Simulation summary

* SnAgCu in P4/nmm, tetragonal: r²SCAN+rVV10 formation enthalpy 0.15 eV atom⁻¹
* SnCs2Cl4Br2 in I4/mmm, tetragonal: LAK formation enthalpy -1.78 eV atom⁻¹
* AgRbO2 in Cmcm, orthorhombic: LDA formation enthalpy -0.94 eV atom⁻¹
* Ti3VC2Si2 in Pmm2, orthorhombic: r²SCAN+SOC formation enthalpy -0.35 eV atom⁻¹
* ordered MoGe0.5Si1.5 in P4mm, tetragonal: HSE06 formation enthalpy -0.45 eV atom⁻¹
* Cu2SiSe3 in Imm2, orthorhombic: HSE06 formation enthalpy -0.41 eV atom⁻¹
* Au3Mg5 in Cmmm, orthorhombic: r²SCAN+SOC (remark: doubtful: it includes the strain energy of another functional's geometry) formation enthalpy -0.51 eV atom⁻¹
* CsHgF in P4/nmm: PBEsol+D3 formation enthalpy -1.79 eV atom⁻¹
* TaNbC2 in Pmmn: r2SCAN formation enthalpy -0.72 eV atom⁻¹
* ZnInGaS3Te in P1: WC formation enthalpy -0.60 eV atom⁻¹
* Cs2SI2Cl2Br2 in Fmmm, orthorhombic: WC (remark: doubtful: it includes the strain energy of another functional's geometry) formation enthalpy -1.02 eV atom⁻¹
* BaRuIrGe2 in I-4m2: SevenNet-0 (machine-learned potential) formation enthalpy -0.60 eV atom⁻¹
* strontium molybdate(VI) (SrMoO4) in Cmcm, orthorhombic: LDA (remark: doubtful: it includes the strain energy of another functional's geometry) formation enthalpy -2.83 eV atom⁻¹; vs lab value: SrMoO4 (I41/a): formation enthalpy -370 kcal/mol, or -2.67 eV/atom (298 K)
* AlGa2InN2P2 in Pm, monoclinic: PET-OMAD-S (machine-learned potential) formation enthalpy -0.31 eV atom⁻¹
* PtSbTe in Pmn21, orthorhombic: AM05 formation enthalpy -0.39 eV atom⁻¹
* hexagonal InSc3 in P63/mmc, hexagonal: HSE06 formation enthalpy -0.34 eV atom⁻¹